Computed values

When wurtzite-type Zn0.67Mg0.33O containing Si at 4.17% of cation sites and charge-balancing cation vacancies at 4.17% of cation sites (stress-free, one quasi-random Zn28Mg16Si2O48 cell, uniform polarization reversal through the layered hexagonal structure) is calculated with PBEsol (remark: the same calculation in r2SCAN+rVV10 missed its lab check; real films switch at far lower fields), the intrinsic coercive field for forward switching, from the steepest slope of the energy path is 12.7 MV/cm and the intrinsic switching field from the maximum slope of the energy path, backward is 11.6 MV/cm.
When the Mg–Ga complex (Mg_Si–Ga_Si) in 4H-SiC (No. 186) (4H polytype, charge -1, spin 1, on the hexagonal site of Si and the quasi-cubic site of Si, about C1 symmetry, nucleus: Si with 4 C at 1.81 to 1.89 Å, 1.81 Å from the atom with the most spin) is calculated with HSE06 (remark: the ground state is unsure; the isotropic part lacks core polarization), the isotropic hyperfine constant a(²⁹Si) is 16.6 MHz and the A_dip(²⁹Si) (A∥ = A_iso + 2A_dip) is -0.39 MHz.
We ran one-shot HSE06 on r2SCAN+rVV10 orbitals and geometries on a free-standing (100) film of 6 cation layers cut from polar orthorhombic (Pca21) HfO2 (polar axis c, 1×2 cell, bare, doped with 2 Sm for Hf and 1 O vacancy per 51 Å² cell, dopants in the second cation layer) (remark: the same calculation in r2SCAN+rVV10 missed its lab check; the doped film is only metastable with the dopants in the middle; includes a rearrangement of a face with the dopants in the middle) and found that its E_seg relative to the middle of the film (negative means favorable) is -0.132 eV per Sm.
When HCOOH* dissociating to CHOH* + O* on Ru(0001) at 1.9 chd/nm² (1.59 nm² cell, chd: 1,3-cyclohexadiene) is calculated with r2SCAN+rVV10//rev-vdW-DF2 (remark: the same calculation in rev-vdW-DF2 missed its lab check on clean surfaces' barriers; any barrier to entering the layer is left out), the saddle-point energy with respect to the gaseous reactant is -0.20 eV.
We ran r²SCAN on an O atom (bonded to 3 In and 1 Zn; 3.49 Å from the defect) at interstitial H (charge -1; as H on metal; nearest metals In at 1.8 Å, In at 1.9 Å, In at 3.0 Å, In at 3.5 Å and Zn at 3.6 Å) in amorphous In-Zn oxide (In:Zn = 5:1) (remark: not checked against measurements; a learned potential made the glass; usually not the lowest form at this charge; without the cell's charged background, about 0.2 eV higher per unit of positive charge; with the core hole its sign may differ) and found that its initial-state ΔBE(O 1s) vs. the O mean in the defect-free film is 0.02 eV and its initial-state contribution to the O 1s binding energy shift, referenced to the same atom with no defect present is -0.17 eV.
When an In atom (bonded to 6 O; 2.64 Å from the defect) at interstitial H (charge -1; as a hydroxyl; nearest metals In at 2.5 Å, In at 2.6 Å, In at 2.6 Å, In at 2.7 Å and In at 3.0 Å) in amorphous In2O3 is calculated with LAK on r2SCAN geometries (remark: such values missed their lab check, which had only other elements; a learned potential made the glass; it may ionize in a larger cell; metals trap two of the electrons, and in HSE06 such forms are almost never as stable as charge +1; includes a lasting rearrangement of the glass), the indium-115 quadrupolar coupling C_Q is 204 MHz.
We ran rev-vdW-DF2 on a single Ir-for-Ni substitution 4.3 Å under the terminating Al plane of NiAl(100) (remark: this method missed its lab check on pure metals; the clean slab may be magnetic) and found that its E_sub (Ir from Ir(s), Ni to FM Ni(s)) is -0.41 eV.
When Co diffusion along the Σ5 (310)[001] symmetric tilt grain boundary in fcc Rh is calculated with r²SCAN (remark: this method missed its lab check), the Em(Co_Rh–V_Rh) along [001] is 0.88 eV and the Em(Co_Rh–V_Rh) along [1-30] is 0.94 eV.
When an O atom (neighbours Ga at 1.84 Å (which has 4 O), Ga at 1.86 Å (4 O), Ga at 1.89 Å (4 O); 3.93 Å from the defect) at an O vacancy holding one H (charge 0; as H on metal; the missing O was bonded to 3 Ga; nearest metals Ga at 1.5 Å, Ga at 2.0 Å, Ga at 3.0 Å, Ga at 3.2 Å and Ga at 3.3 Å) in a-Ga2O3 is calculated with LAK on r2SCAN geometries (remark: not checked against measurements; a learned potential made the glass; this form is never the stable one in HSE06), the Fermi contact coupling A_iso of ¹⁷O is -84.0 MHz, the ¹⁷O hyperfine principal value (smallest in magnitude) is -70.0 MHz, the principal ¹⁷O HFCC (middle in magnitude) is -70.0 MHz and the ¹⁷O HFC tensor principal value of greatest magnitude is -112 MHz.
We ran r²SCAN on an added Sb atom in TiC (titanium carbide) (No. 225) (having taken the site of one C, which it pushed off) and found that its Bader charge on Sb is -0.20 e, its atomic magnetic moment of antimony is 0 Bohr magnetons, its relaxation volume ΔV_rel is 27.5 Å3, its d_min(Sb-C) is 2.14 Å and its d_min(Sb-Ti) is 2.42 Å.
We ran HISS on Au on Si's site next to interstitial Cr in diamond cubic Si (Fd-3m) (net spin 2 μB at charge +1 and 3 μB at charge 0) (remark: may be a broken-symmetry spin state; such values missed their lab check) and found that its Eem for electron capture at q = +1 (vertical, if radiative) is 0.96 eV, its vertical optical transition energy for electron ionization at q = 0 is 1.15 eV, its vertical luminescence energy for valence-band hole capture, initial defect charge 0 is 0.27 eV and its vertical excitation energy from the VBM to the defect level, initial charge state +1 is 0.46 eV.
We ran harmonic transition-state theory on r2SCAN+rVV10//rev-vdW-DF2 on the reaction Ni(tmeda)Cl* + Al(CH3)2Cl2* → Ni(tmeda)(CH3)Cl* + Al(CH3)Cl2* on Al-terminated Ni2Al3(10-11) (tmeda: tetramethylethylenediamine) (remark: the same calculation in rev-vdW-DF2 missed its lab check on barriers; the barrier may be far too high, as the path may not begin at the reactant's lowest pose; further bonds break past the saddle) and found that its log10 of the forward rate coefficient in s⁻¹ per surface site at 200 °C, for unit coverages of the reactants is -6.5, its log10 of the forward rate coefficient in s⁻¹ per surface site at 300 °C, for unit coverages of the reactants is -3.3 and its log10 of the forward rate coefficient in s⁻¹ per surface site at 400 °C, for unit coverages of the reactants is -1.0.
When a hydroxyl's O at interstitial H (charge +1) in amorphous multicomponent oxide with In, Ga and Zn cations in a mole ratio of 5:1:3 is calculated with HSE06 ΔSCF on r2SCAN geometries (remark: a learned potential made the glass; without the cell's charged background, about 0.2 eV higher per unit of positive charge; some sites aren't minima in HSE06; some sites include a lasting rearrangement of the glass), the mean O 1s core-level binding-energy shift over 25 sites (relative to the O mean in the defect-free film) is 1.43 eV, the lowest O 1s core-level shift among 25 sites, relative to the mean O 1s binding energy of the defect-free film is 0.68 eV, the ΔBE(O 1s) relative to the O mean in the defect-free film (max of 25 sites) is 2.08 eV, the ΔEB(O 1s) averaged over the 8 sites with a first coordination shell of 2 In and 1 Zn, measured from the mean O value in the film without defects is 1.40 eV and the ΔEB(O 1s) relative to the O average in the defect-free film (mean of the 7 sites coordinated to 3 In) is 1.35 eV.
When initially bare Nb(110), after adsorbing 3.3 F per nm² (0.92 nm² cell) is calculated with RPBE//r2SCAN+rVV10 (remark: r2SCAN+rVV10 missed its lab check on level shifts), the Φ is 4.20 eV and the work function change relative to the unmodified surface is -0.19 eV.
We ran RPBE ΔSCF on r2SCAN+rVV10 geometries on a C atom (in C10H9Ni; bonded to H and 2 C, and to Mo of the surface; one of 3 alike) of reacted NiCp2 (split into C10H9Ni (on Mo) and H (on Mo)) on uncovered (110) face of molybdenum (coverage 0.89 per nm²) (remark: not checked against measurements; other products may be lower) and found that its shift in C 1s core ionisation energy (binding energy plus adsorbate-free surface work function) relative to carbon attached to 4 H in CH4 gas is -2.52 eV.
When the aqueous cleavage of the Si-O bond of Si(NH2)2(OH)-OSiH3 (a cluster model of silicon oxynitride) by H3PO4 with H3O⁺ (3 further explicit waters, etchant at 1 mol/L, its parts already together, associative path) is calculated with PBE0-D3(BJ)/SMD//B3LYP-D4 (remark: this method missed its lab check), the Gibbs energy of the eighth transition state relative to the separated reactants (Si-O breaks, 25 °C) is -33.4 kJ/mol and the Gibbs free energy change from the separated reactants to the product complex at 25 °C is -77.6 kJ mol⁻¹.